DFT results

When F_O in corundum (aluminium oxide) (charge 0, spin 1/2, about C2 symmetry, nucleus: Al with 6 O at 1.82 to 1.99 Å, 2.76 Å from the atom with the most spin, mean of 2 alike) is calculated with PBEsol on HSE06 geometries (remark: this charge is never the stable one; the isotropic part lacks core polarization), the isotropic ²⁷Al HFCC is 48.4 MHz and the ²⁷Al dipolar hyperfine coupling b (A∥ = a_iso + 2b) is 1.17 MHz.